melt-quenched amorphous Si–Y–O–N (28.4 at.% Si, 11 at.% Y, 35.1 at.% O and 25.4 at.% N) | r2SCAN with HSE06's shift (remark: a learned potential made the glass) | calculated Tauc gap 4.858 eV | refractive index at 633 nm 1.866